With hybrid DFT (HSE06), we obtain for Ta4Ni3 (P6/mmm) a theoretical E_gap of 0.00 eV.
Calculations on Y3GaO6 (R3) with CHGNet 0.3.0 (machine-learned potential) yield a modulus of rigidity (Hill average) of 42.80 GPa, a Hill-averaged Young's modulus of 116.1 GPa, a single-crystal elastic constant C11 of 238.5 GPa, a single-crystal elastic constant C12 of 132.3 GPa, a single-crystal elastic constant C13 of 93.01 GPa and a single-crystal elastic constant C33 of 151.8 GPa.
Calculations on La2Fe17 (R-3m) (-1% biaxial strain parallel to (0001)) with DFT (PBEsol) yield an ε⊥ (normal to the (0001) plane) of 0.972 %.
With PET-OMat-S (machine-learned potential), we obtain for Sr2Co3O5 (Cmmm) a bulk modulus B of 93 GPa.
With DFT (r2SCAN), we obtain for KTlCdHfS4 (I222) a heat of formation of -1.21 eV/atom.
Calculations on HfNbCrN3 (C2/m) with DFT (PBEsol) (remark: not the ground state) yield a net spin moment of 0.34 μB/atom.
Calculations on Fe5In2Si (Fmmm) with DFT (r2SCAN) (remark: not the ground state) yield a N(E) within ~0.4 eV of EF of 0.915 states/eV per atom, a spin polarization P close to the Fermi level of -40.43 % and a highest spin magnetic moment among all atomic sites of 2.642 μB.
Calculations on LaPdGa2Si (I4mm) with DFT (PBEsol) yield a heat of formation of -0.80 eV/atom.
With DFT (r2SCAN), we obtain for Cu2HgSnSSe3 (Cm) a heat of formation of -0.35 eV/atom.
Calculations on NdPt2SiGe (I4mm) with optB88-vdW+U+SOC yield a theoretical E_gap of 0.00 eV.
Calculations on VPtSe2Te2 (Cm) (parallel (FM) spin order) with rVV10 yield a net spin moment of 0.16 μB/atom.
With revM06, we obtain for hexagonal SrNiO3 (P6_3/mmc) a theoretical E_gap of 5.01 eV.
With DFT (r2SCAN), we obtain for C15 PuAl2 (remark: not the ground state) a cell volume per atom of 20.0 Å³ per atom.
With PBEsol+DMFT, we obtain for VZnCd2 (P4/mmm) a maximum long-time d-shell magnetic moment in the paramagnetic phase of 3.430 μB and a largest instantaneous d-shell magnetic moment of 3.687 μB.
With DFT (LDA), we obtain for CsCl-type FeAl (applied [001]–[110] shear of +1.5%) a net spin moment of 0.29 μB/atom.
Calculations on KLaO2 (P63/mmc) (at 10 GPa) with DFT (PBEsol) yield a single-crystal elastic constant C33 of 140.0 GPa, a single-crystal elastic constant C44 of 36.28 GPa, a Poisson's ratio from the Hill-averaged bulk and shear moduli of 0.324, a polycrystalline longitudinal sound velocity of 5.702 km s⁻¹, a transverse wave speed cT in a polycrystalline solid of 2.911 km s⁻¹ and an elastic Debye temperature θD of 383.0 K.
With DFT (r2SCAN), we obtain for HfOSe (P4/nmm) a cell volume per atom of 14.7 Å³ per atom.
With DFT (PBEsol), we obtain for Fe2Pt7 (P-31m) a unit-cell edge length a of 4.745 Å, a c of 6.658 Å, a ρ_calc of 18.89 g/cm3, an average nearest-neighbour interatomic distance of 2.664 Å, a minimum first-shell distance around Fe of 2.661 Å and a maximum distance from Fe to its first-shell neighbors of 2.740 Å.
Calculations on LaNiO3 (R-3c) with DFT (LDA) (remark: doubtful: the average over energy may be far from the value at the Fermi level itself, and can even change the other way) yield a N(E) within ~0.2 eV of EF of 0.421 states/eV per atom.
With PET-OMat-S (machine-learned potential), we obtain for AgInSn (C2/m) (remark: doubtful: it relaxed to a cell whose proportions differ from the given one's by over 8%) a heat of formation of 0.04 eV/atom.
With PBEsol+DMFT, we obtain for FeIrPt6 (I4/mmm) (-1% biaxial strain parallel to (001)) a theoretical E_gap of 0.00 eV.
Calculations on V2Co3NiSi6 (R3m) with MACE-MPA-0 (machine-learned potential) (remark: without LO-TO splitting) yield a highest phonon wavenumber at q = 0 (without LO–TO splitting) of 354 cm⁻¹.
With M05-2X, we obtain for Rb2MgIBr3 (Immm) a theoretical Eg (direct) of 7.254 eV.
Calculations on Zr5Tl (P-62m) with AM05 (remark: doubtful: it includes the strain energy of another functional's geometry) yield a total energy with respect to the Cmmm structure of 48.65 meV/atom.